{"formula": "aluminum (001)/diamond-structured carbon (111) interface", "xc": "r2SCAN+rVV10 with HSE06 band edges", "electron Schottky barrier [eV]": 4.00}
{"formula": "α-Ga (001)/tetragonal tin monoxide (001) Schottky contact", "xc": "r2SCAN+rVV10 with HSE06 band edges", "remark": "this method failed a lab check: a barrier's change between two metals on one substrate", "electron Schottky barrier [eV]": -0.22, "hole Schottky barrier [eV]": 0.47}
{"formula": "cubic LaRh₂ (110)/monoclinic zinc pyrovanadate (021) Schottky contact", "xc": "r2SCAN+rVV10 with HSE06 band edges", "remark": "this method failed a lab check: a barrier's change between two metals on one substrate", "electron Schottky barrier [eV]": 0.32, "hole Schottky barrier [eV]": 3.13}
{"formula": "trinickel silicide/SiGe (100)", "xc": "r2SCAN with HSE06 band edges", "electron Schottky barrier [eV]": 0.74, "hole Schottky barrier [eV]": 0.29}
{"formula": "amorphous AlLuO3 on InAs", "xc": "r2SCAN with hybrid band edges", "remark": "a learned potential made the glass; this method failed its lab check", "electron injection barrier [eV]": 3.358, "hole injection barrier [eV]": 2.803}
{"formula": "1L tungsten disulfide/amorphous Ge₀.₇Zr₀.₃O₂ interface", "xc": "r2SCAN with hybrid band edges", "remark": "a learned potential made the glass; this method failed its lab check", "electron injection barrier [eV]": 0.662, "hole injection barrier [eV]": 3.59}
{"formula": "Pnma Ni2Si(100) on C2/m Lu2Si2O7(110)", "xc": "r2SCAN+rVV10 with HSE06 band edges", "remark": "this method failed a lab check: a barrier's change between two metals on one substrate", "electron Schottky barrier [eV]": 2.35, "hole Schottky barrier [eV]": 4.37}
{"formula": "LaPd₃/aluminum nitride (10-10)", "xc": "r2SCAN with HSE06 band edges", "remark": "this method failed its lab check", "electron Schottky barrier [eV]": 2.48, "hole Schottky barrier [eV]": 3.13}